When BaY(PO$_{4}$)$_{2}$ in C2/m is calculated with r²SCAN with spin–orbit coupling, the anisotropy constant K is 0.0019 MJ/m³, the magnetocrystalline anisotropy (MCA) is 0.0012 meV per magnetic atom and the spin-only magnetisation is 0.06 T.
When laitakarite (Bi4Se3) in R-3m is calculated with HSE06 hybrid DFT, the bandgap calculated with spin–orbit coupling (SOC) is 0.00 eV.
When TlAcGeS$_{4}$ in P2$_{1}$/m is calculated with r²SCAN+rVV10 shifted to the HSE06 gap, the long-wavelength index of refraction is 2.40, the ε$_{inf}$ is 5.76, the n at 589 nm is 2.52, the static electronic birefringence is 0.070, the 589 nm birefringence is 0.082 and the Abbe number V$_{d}$ is 16.
We ran r2SCAN meta-GGA on IrPt$_{3}$Zn$_{4}$ in P4/mmm and found that its elastic modulus c$_{11}$ is 330 GPa, its elastic modulus c$_{12}$ is 114 GPa, its elastic modulus c$_{13}$ is 183 GPa, its elastic modulus c$_{33}$ is 218 GPa, its elastic modulus c$_{44}$ is 91.1 GPa and its elastic modulus c$_{66}$ is 66.9 GPa.